Computed values

Q: What does DFT (r2SCAN) give for SrCoN (space group Pnma, orthorhombic)?
A: The DOS at EF is 0.24 per eV per atom.

Q: What does r²SCAN+rVV10 give for Ta2NiS5 (space group Cmcm)?
A: The DOS at EF is 0.10 per eV per atom.

Task: estimate the DFT (r2SCAN) result for SrPtCuAs2 (space group P4/nmm, tetragonal).
Answer: DOS at EF 0.25 per eV per atom

Q: What does DFT (r2SCAN) give for La2PdPt4Al3 (space group P-4m2, tetragonal)?
A: The DOS at EF is 0.40 per eV per atom.

Q: What does DFT (r2SCAN) give for V6Rh12Zn (space group R-3, rhombohedral)?
A: The DOS at EF is 0.82 per eV per atom.

Q: What does DFT (r2SCAN) give for Zr2CuAl3 (space group R-3m, rhombohedral)?
A: The DOS at EF is 0.52 per eV per atom.

Task: estimate the DFT (r2SCAN) result for Y2Pd3Ag2 (space group C2/m, monoclinic).
Answer: DOS at EF 0.47 per eV per atom

Task: estimate the DFT (r2SCAN) result for LaPt3Sb (space group I4mm, tetragonal).
Answer: DOS at EF 0.52 per eV per atom

Q: What does DFT (r2SCAN) give for Au5Sn6 (space group C2/m, monoclinic)?
A: The DOS at EF is 0.41 per eV per atom.

Q: What does DFT (r2SCAN) give for Mn3Co (space group P4/mmm, tetragonal)?
A: The DOS at EF is 0.38 per eV per atom.

Q: What does DFT (r2SCAN) give for Mg2ZrIn3 (space group Cmmm, orthorhombic)?
A: The DOS at EF is 0.31 per eV per atom.

Task: estimate the DFT (r2SCAN) result for Pd13S3 (space group Fd-3m, cubic).
Answer: DOS at EF 0.72 per eV per atom

Q: What does DFT (r2SCAN) give for SrMg2Cu4 (space group I4/mcm, tetragonal)?
A: The DOS at EF is 0.44 per eV per atom.

Task: estimate the DFT (r2SCAN) result for LaPdSiN (space group P4/nmm, tetragonal).
Answer: DOS at EF 0.41 per eV per atom

Task: estimate the DFT (r2SCAN) result for La2WMoC3 (space group Cm, monoclinic).
Answer: DOS at EF 0.32 per eV per atom

Task: estimate the DFT (r2SCAN) result for Zr2TiInC (space group P4/mmm, tetragonal).
Answer: DOS at EF 0.46 per eV per atom

Q: What does DFT (r2SCAN) give for In5Ga5Bi (space group P-6m2, hexagonal)?
A: The DOS at EF is 0.28 per eV per atom.

Q: What does DFT (r2SCAN) give for Ca2YCu2 (space group P4/mbm, tetragonal)?
A: The DOS at EF is 0.60 per eV per atom.

Task: estimate the DFT (r2SCAN) result for YPtAuZn (space group R3m, rhombohedral).
Answer: DOS at EF 0.46 per eV per atom

Task: estimate the DFT (r2SCAN) result for Ca2Ir2InAl3 (space group Cm).
Answer: DOS at EF 0.47 per eV per atom

Q: What does DFT (r2SCAN) give for SrPd2Al (space group R-3m, rhombohedral)?
A: The DOS at EF is 0.41 per eV per atom.

Q: What does DFT (r2SCAN) give for HoCo3Cu2 (space group P6/mmm, hexagonal)?
A: The DOS at EF is 0.44 per eV per atom.

Task: estimate the DFT (r2SCAN) result for PdAu3Sn4 (space group P2/c, monoclinic).
Answer: DOS at EF 0.39 per eV per atom

Task: estimate the DFT (r2SCAN) result for La2Ni2Sb (space group P4/mbm, tetragonal).
Answer: DOS at EF 0.73 per eV per atom

Task: estimate the DFT (r2SCAN) result for WP (space group P-6m2).
Answer: DOS at EF 0.36 per eV per atom

Task: estimate the DFT (r2SCAN) result for Mg3Rh2PtZn3 (space group P-62m, hexagonal).
Answer: DOS at EF 0.31 per eV per atom

Q: What does DFT (r2SCAN) give for Ba6Ag5In (space group Immm, orthorhombic)?
A: The DOS at EF is 0.85 per eV per atom.

Task: estimate the DFT (r2SCAN) result for Sc3Au4Ge2Si2 (space group Immm).
Answer: DOS at EF 0.21 per eV per atom

Q: What does DFT (r2SCAN) give for Sr2GaTiO6 (space group Fm-3m, cubic)?
A: The DOS at EF is 0.41 per eV per atom.

Task: estimate the DFT (r2SCAN) result for Y8CoSn2 (space group C2/m, monoclinic).
Answer: DOS at EF 0.53 per eV per atom

Task: estimate the DFT (r2SCAN) result for Ca4AlSn3 (space group Pmm2, orthorhombic).
Answer: DOS at EF 0.25 per eV per atom

Q: What does DFT (r2SCAN) give for MnPd9Pt2 (space group P4/mmm, tetragonal)?
A: The DOS at EF is 1.12 per eV per atom.